We ran vdW-DF2 on Pd2Ge (I4/mmm, tetragonal) and found that its near-Fermi-level density of states (DOS, window half-width ≈ 0.4 eV) is 0.376 states/eV per atom. We ran DD-RSH-CAM on Pb at the Ga position (Pb_Ga) (site 4 of 4) in Ga4SeS3 (P-6m2, hexagonal) (1 of 24 replaced) (remark: doubtful) and found that its calculated largest gap near EF is 0.978 eV. We ran DFT-HSE06 on Sn substituting for Hf in HfTa5N6 (P-3m1) (1 in 4) and found that its near-Fermi-level density of states (DOS, window half-width ≈ 0.4 eV) is 0.233 states/eV per atom. When a (001)-oriented silver tellurite surface (P21/c, monoclinic) (d_slab = 3.6 Å) is calculated with DFT-PBEsol, the γ_surf is 0.2 J m⁻².